{"compound": "C1 W2", "space_group": "P-31m", "system": "N interstitial defect, another low-energy site, N coordinated by 6 W and 1 C, host C displaced off its lattice sites, 2.02 Å from the nearest ideal W site", "method": "r2SCAN", "remark": "not checked against measurements; the lowest interstitial has a host atom off its site, which may take a high barrier to reach", "E − E_min, E_min being r2SCAN's most stable N site (6 W neighbours, host C off its ideal sites), without zero-point correction [eV]": 0.04}
{"compound": "Ni2Al3", "space_group": "P-3m1", "system": "interstitial B, another low site, B takes a site of Ni and pushes that atom out, B next to 8 Al and 3 Ni, host Ni displaced off the lattice sites, 0.23 Å from the nearest ideal Ni site", "method": "r2SCAN", "remark": "not checked against measurements; the lowest interstitial has a host atom off its site, which may take a high barrier to reach", "energy above the r2SCAN ground-state configuration (B coordinated by 8 Al and 3 Ni, host Ni displaced from its lattice position, ZPE not included) [eV]": 0.07}
{"compound": "Co1 Si2", "space_group": "Fm-3m", "system": "H interstitial defect, other low-energy H position, 2 Si + 2 Co coordination, distance to nearest ideal Si site 1.33 Å", "method": "PBEsol on rescaled r²SCAN geometries", "remark": "not checked against measurements", "relative energy E_rel with respect to the site most favoured by r2SCAN (H with 1 neighbouring Co, no zero-point correction) [eV]": 0.28}
{"compound": "N1 Nb2", "space_group": "P-31m", "system": "C interstitial defect, another low-energy site, C takes the site of one N and kicks it out, C with 6 Nb neighbors and 0.03 Å from the nearest ideal N site, host N off-lattice", "method": "PBEsol on rescaled r²SCAN geometries", "remark": "not checked against measurements; the lowest interstitial has a host atom off its site, which may take a high barrier to reach", "E − E_min, E_min being r2SCAN's most stable C site (6 Nb neighbours, host N off its ideal sites), without zero-point correction [eV]": 0.07}
{"compound": "Cu", "space_group": "Fm-3m", "system": "Br interstitial defect, other low-energy Br position, CN = 7 (Cu), 1.57 Å to the nearest regular Cu lattice site", "method": "RPBE on rescaled r²SCAN geometries", "remark": "not checked against measurements; the small cell strains the interstitial, raising its energy", "site energy relative to the r2SCAN minimum, Br surrounded by 6 Cu with displaced host Cu, ZPE-uncorrected [eV]": 0.06}
{"compound": "Al1 N2 Ti1", "space_group": "I41/amd", "system": "S interstitial defect, another low-energy site, S kicks out an N and takes its site, S next to 3 Al, 3 Ti and 3 N, host N displaced off lattice sites, 0.07 Å from the nearest ideal N site", "method": "r²SCAN+rVV10 on rescaled r²SCAN geometries", "remark": "not checked against measurements; the small cell strains the interstitial, raising its energy", "energy above the r2SCAN-preferred site, which has S next to 3 Al, 3 Ti and 2 N with host N pushed off the lattice sites, without zero-point energy [eV]": 0.10}
{"compound": "TiSi2", "space_group": "Cmcm", "system": "interstitial S, another low site, S next to 3 Si and 2 Ti, 1.36 Å from the nearest ideal Si site", "method": "r²SCAN+rVV10 on rescaled r²SCAN geometries", "remark": "not checked against measurements", "relative energy E_rel with respect to the site most favoured by r2SCAN (S with 3 Si and 2 Ti neighbours, no zero-point correction) [eV]": 0.00}
{"compound": "TaSi2", "space_group": "P6222", "system": "interstitial S, another low site, S next to 4 Si and 3 Ta, host Si displaced off the lattice sites, 0.83 Å from the nearest ideal Si site", "method": "RPBE on rescaled r²SCAN geometries", "remark": "not checked against measurements", "site energy relative to the r2SCAN minimum, S surrounded by 3 Si and 4 Ta with displaced host Si, ZPE-uncorrected [eV]": 0.08}
{"compound": "C1 Nb1", "space_group": "Fm-3m", "system": "Cl interstitial defect, another low-energy configuration, substitutional Cl on the C sublattice with the ejected C left off-lattice, Cl with 6 Nb and 7 C neighbors and 0.12 Å from the closest C site of the perfect crystal", "method": "r2SCAN", "remark": "not checked against measurements; the small cell strains the interstitial, raising its energy", "energy above the r2SCAN ground-state configuration (Cl coordinated by 6 Nb and 6 C, host C displaced from its lattice position, ZPE not included) [eV]": 0.09}
{"compound": "Ni1 Si1", "space_group": "Pnma", "system": "P interstitial defect, other low-lying configuration, P substitutes for an Si that moves to an Ni site, 5 Ni and 2 Si neighbours, Ni atoms off ideal positions, 0.29 Å from the nearest ideal Si site", "method": "PBEsol on rescaled r²SCAN geometries", "remark": "not checked against measurements; the lowest interstitial has a host atom off its site, which may take a high barrier to reach", "site energy relative to the r2SCAN minimum, P surrounded by 5 Ni and 2 Si with a single Si-on-Ni antisite and displaced host Ni, ZPE-uncorrected [eV]": 0.14}
{"compound": "Ta", "space_group": "P42/mnm", "system": "H interstitial defect, other low-energy H position, CN = 4 (Ta), 1.93 Å to the nearest regular Ta lattice site", "method": "PBEsol on rescaled r²SCAN geometries", "remark": "not checked against measurements", "relative energy E_rel with respect to the site most favoured by r2SCAN (H with 4 neighbouring Ta, no zero-point correction) [eV]": 0.04}
{"compound": "IrSi", "space_group": "Pnma", "system": "interstitial Br, another low site, Br next to 4 Ir and 5 Si, host Si/Ir displaced off the lattice sites, 1.07 Å from the nearest ideal Ir site", "method": "RPBE on rescaled r²SCAN geometries", "remark": "not checked against measurements; the lowest interstitial has a host atom off its site, which may take a high barrier to reach; the small cell strains the interstitial, raising its energy", "energy above the r2SCAN ground-state configuration (Br coordinated by 6 Ir and 3 Si, host Si displaced from its lattice position, ZPE not included) [eV]": -0.14}